First-principles data

initially bare MgO(100), then modified (O replaced by 2 F: 2.8 per nm²), recoil ejection of MgF4 from the surface, kick along the outward normal to the group MgF4 as a whole with ligands that it shared with its neighbours, which has 4 F-Mg bonds to the surface and whose Mg is outermost, 1.41 nm² cell at 0 K, one trajectory after a recoil of 17.76 eV by r2SCAN molecular dynamics (remark: the fragment may still share charge with the slab where its flight was stopped) => force pulling the MgF4 fragment back toward the surface at 8.98 fs 5.34 eV/Å, force pulling the MgF4 fragment back toward the surface at 19.59 fs 4.93 eV/Å, force pulling the MgF4 fragment back toward the surface at 28.74 fs 4.04 eV/Å, force pulling the MgF4 fragment back toward the surface at 40.22 fs 3.14 eV/Å, force pulling the MgF4 fragment back toward the surface at 54.34 fs 2.28 eV/Å